Simulation summary

r²SCAN-D4//PBE0-D3(BJ) run on gas-phase reaction Si(vinyl)F3 → SiHF3 + C2H2 (remark: not checked against measurements) finished: reaction enthalpy at 298 K = 201.8 kJ mol⁻¹
DFT-HSE06 run on Si₄O₅N₂-covered Si(001), Si atom (bonded to 3 O at 1.60 to 1.63 Å and 1 N at 1.70 Å; 3.0 Å from the defect's centre; 0.9 Å into the amorphous Si4O5N2 from the interface) at an N vacancy (charge -1; 3.0 Å into the amorphous Si4O5N2 from the interface) in a stack (remark: one small model of the interface; atoms move off their sites) finished: IAO-derived net atomic charge q(Si) in the ground state = 1.72 e